At the r2SCAN+rVV10 level, hexagonal GST124 shows a volume per atom of 31.0 Å^3/atom.
According to r2SCAN, tetragonal Pt4Cu4Zn [I4/mmm] has a volume per atom of 13.6 Å^3/atom.
At the r2SCAN level, ZrCu2P2 [P-3m1] shows a volume per atom of 15.4 Å^3/atom.
According to r2SCAN+rVV10, trigonal Ba2NBr [P-3m1] has a volume per atom of 28.0 Å^3/atom.